Simulation summary

Within GFN1-xTB (tight binding), Mo4S7Se (No. 156) (biaxially strained by -1.5% in the (0001) plane, cell otherwise fixed) (remark: doubtful: it relaxed to a cell whose proportions differ from the given one's by over 8%) is found to have a CBM effective mass of 0.85 m₀.
Within PBEsol, Ag2TaNbO6 (No. 146) (+1% biaxial strain parallel to (0001)) is found to have a CBM effective mass of 0.66 m₀.
Within PBE, CsAgF2 (No. 166) is found to have a CBM effective mass of 0.47 m₀.
Within vdW-DF-cx, MgZn2O3 (No. 44) is found to have a CBM effective mass of 0.23 m₀.
Within RPBE, B2NP (No. 160) (remark: doubtful: the gap is so narrow that the bands may be inverted) is found to have a CBM effective mass of 0.41 m₀.
Within PBE, K2SbNbO6 (No. 225) is found to have a CBM effective mass of 0.32 m₀.
Within PBE, cubic BaZrO3 (No. 221) (uniaxially strained by +0.75% along [001]) is found to have a CBM effective mass of 0.50 m₀.
Within PBE, Hf3TiO8 (No. 21) (-1% biaxial strain parallel to (001)) is found to have a CBM effective mass of 0.97 m₀.
InGaAlAs3 (No. 156) was studied in LAK, where its CBM effective mass equals 0.07 m₀.
ZrGeSi2O8 (C2/m) (at 8 GPa) was studied in r2SCAN (remark: doubtful), where its CBM effective mass equals 1.14 m₀.
GaAl3N4 (No. 6) (uniaxially strained by -3% along [100]) was studied in PBE+D3(BJ), where its CBM effective mass equals 0.28 m₀.
Within r2SCAN, antiferroelectric orthorhombic PbHfO3 (uniaxially strained by +1% along [010]) is found to have a CBM effective mass of 0.35 m₀.
Within revPBE, brannerite-type CdV2O6 (C2/m) (+3% biaxial strain in the (010) plane) is found to have a CBM effective mass of 1.68 m₀.
Within WC, B1 CaS (-1.5% biaxial strain parallel to (001)) (remark: doubtful) is found to have a CBM effective mass of 0.41 m₀.
Within LDA, LuYTa2O8 (C2) is found to have a CBM effective mass of 1.40 m₀.
Within revPBE, GeSi6C7 (No. 160) is found to have a CBM effective mass of 0.43 m₀.
Within PBEsol, CdMnTe2 (No. 8) (biaxially strained by +1.5% in the (001) plane, cell otherwise fixed) is found to have a CBM effective mass of 1.27 m₀.
Within rSCAN, Ba2ZrSnO6 (No. 123) (+1% biaxial strain parallel to (001)) is found to have a CBM effective mass of 0.32 m₀.
LaScHf2O7 (No. 5) was studied in PBEsol, where its CBM effective mass equals 0.51 m₀.
Within mBJ, LuNbO4 (P-4m2) (remark: doubtful) is found to have a CBM effective mass of 0.89 m₀.
Within PBEsol, MgScGaO4 (No. 160) (+0.8% biaxial strain parallel to (0001)) is found to have a CBM effective mass of 0.41 m₀.
Within PBE, an ultrathin sheet of Zr2Se3S (in-plane strain: +3%, biaxial) is found to have a CBM effective mass of 0.46 m₀.
In3AlO6 (No. 146) was studied in LDA, where its CBM effective mass equals 0.20 m₀.
MoW3S6Se2 (No. 8) was studied in rev-vdW-DF2 (remark: doubtful), where its CBM effective mass equals 0.53 m₀.
Cd3ZnS2Se2 (Pm) was studied in PBEsol, where its CBM effective mass equals 0.09 m₀.
Within rVV10, SnSe (No. 63) is found to have a CBM effective mass of 0.22 m₀.
Within PBE+D3(BJ), KAgBrI (No. 160) is found to have a CBM effective mass of 0.27 m₀.
VCoSi (No. 216) (-2% biaxial strain parallel to (001)) was studied in PBEsol, where its CBM effective mass equals 0.24 m₀.
Within PBE, WMoO6 (No. 4) (remark: doubtful) is found to have a CBM effective mass of 0.49 m₀.
Within PBE+D3(BJ), Bi2Ga2Al2Se9 (No. 55) is found to have a CBM effective mass of 0.14 m₀.
Within r²SCAN+rVV10, CsCNS (No. 62) (+1.2% shear deformation between [010] and [001]) is found to have a CBM effective mass of 0.86 m₀.
Ge3SiO8 (No. 148) (+2.4% biaxial strain parallel to (0001)) was studied in r²SCAN+D3(BJ), where its CBM effective mass equals 0.21 m₀.